Computed values

formula; symmetry; case; theory; remark; result
rubidium bismuth indium telluride Rb₂BiInTe₄; I-42m, no. 121; -; r²SCAN+rVV10; -; "electron mass m* in the basal (ab) plane 0.84 mₑ; electron effective mass along the c axis 0.23 mₑ"
tantalum iridium nitride Ta₃IrN; Cmcm, no. 63; -; DFT (r2SCAN); -; "unscreened plasma energy of the conduction electrons 3.76 eV; lowest principal unscreened plasma frequency 3.31 eV; lowest plasmon frequency 22.40 eV; solar absorptance at zero transmittance 41 %; visible light transmittance of a 10 nm film 20 %; spectral width of the hyperbolic regime 0.00 eV"
cobalt ruthenium indium carbide Co₂RuInC; P4/mmm, no. 123; Mössbauer hyperfine parameters of 99Ru; DFT (r2SCAN); -; "Ru Mössbauer isomer shift with respect to ruthenium metal -0.49 mm/s; nuclear quadrupole coupling constant of ruthenium -0.54 mm/s; zz component of the Ru electric-field-gradient tensor in its principal axis system -6.96 ×10²¹ V/m²; ηQ(Ru) 0.00"
Ta-W-Fe compound Ta₂WFe; Fm-3m, no. 225; -; DFT (r2SCAN); -; magnetic moment 0.00 μB per atom
Ce2HfNbN5; Cmc21; -; DFT (r2SCAN); -; "zz component of the Hf electric-field-gradient tensor in its principal axis system 10.5 ×10²¹ V/m²; ηQ(Hf) 0.58; Hf NQCC (absolute value) 853 MHz; highest zero-field quadrupole resonance frequency of the Hf nuclei 176 MHz; zz component of the Nb electric-field-gradient tensor in its principal axis system 5.77 ×10²¹ V/m²; ηQ(Nb) 0.48"
BaSrAg5Al5; Amm2; -; DFT (r2SCAN); -; "unscreened plasma frequency 3.02 eV; root-mean-square Fermi velocity 4.68 ×10⁵ m/s; resistivity–mean free path product (ρλ) 27.0 ×10⁻¹⁶ Ω m²; lowest plasma frequency ωp 2.93 eV; maximum Drude plasma frequency 3.15 eV; ρλ product along the best axis 25.6 ×10⁻¹⁶ Ω m²"
hafnium nickel phosphide HfNi₅P; P4/mmm, no. 123; -; DFT (r2SCAN); metallic, and in good metals electrons carry most of the heat; "B/G 2.95; longitudinal sound velocity vL 5.43 km/s; transverse acoustic velocity 2.62 km/s; average elastic wave velocity vm 2.95 km/s; Debye temperature TD 381 K; glass limit of κ_lat 1.1 W/(m K)"
Cl6 H1 Tl2 V1; P2₁/c, no. 14; -; r²SCAN+U+rVV10; -; formation energy -1.18 eV/atom
potassium lead molybdenum fluoride KPbMoF₆; P-31c, no. 163; -; r²SCAN+U shifted to the HSE06 gap; -; "n⊥c (λ = 589 nm) 1.65; c-axis refractive index at 589 nm 1.59"
yttrium aluminum telluride Y₄AlTe; Pnma, no. 62; -; DFT (r2SCAN); -; "average Bader volume of Y 22.6 Å3; average Bader volume of Al 41.9 Å3; average Bader volume of Te 43.0 Å3"
Hf-Zn compound HfZn₅; Cmmm, no. 65; -; DFT (r2SCAN); -; "CIE 1976 lightness 78; color coordinate a* 4; CIELAB b* 4; chroma in the CIE L*a*b* colour space 6"
Ge1 Mn1 O6 Te1; P312, no. 149; -; r²SCAN+U; -; "average Bader volume of Mn 10.5 Å3; average Bader volume of Ge 6.1 Å3; average Bader volume of Te 8.5 Å3; average Bader volume of O 12.9 Å3"